We ran RPBE on interstitial O at the asymmetric 52.2° grain boundary (3 -4 0)/(2 -11 10) (Σ75) in CsCl-type NiAl (site ranked 1 of 141 from the most stable by a learned potential, 0.81 solute atoms per nm²) (remark: not checked against measurements; may depend on the cell's size) and found that its energy change on segregation from the most stable site in bulk NiAl (negative for binding) is -1.91 eV.